Simulation summary

compound & system & method & remark & result \\
\hline
vacant O site near the boundary between non-crystalline ZrO₂ and non-crystalline SiO₂ & z = 4.7 Å into a-ZrO₂ (z = 0 at interface 2), bonding neighbors: 2 Zr & r2SCAN & one site in one model; a metastable level in HSE06; the glass itself may hold the carrier; includes a wider rearrangement of the stack; not converged with the cell's size; an unsure charge correction; a lower structure may be missing; the same calculation in HSE06 missed its lab check & thermodynamic charge-state transition energy (+2/+1) measured from the valence band top of amorphous ZrO₂ 3.86 eV \\
interstitial H near the interface of amorphous ZrO2 on amorphous Al2O3 & 1.9 Å into the amorphous ZrO2 from interface 2, bonded to 1 O at charge +1, bonded to 2 Zr at charge -1 & r2SCAN & one site in one model; a metastable level in HSE06; the glass itself may hold the carrier; the H stays a proton, with its electrons on the stack's own atoms; the same calculation in HSE06 missed its lab check & thermodynamic charge-state transition energy (+1/0) measured from the valence band top of amorphous ZrO₂ 3.54 eV \\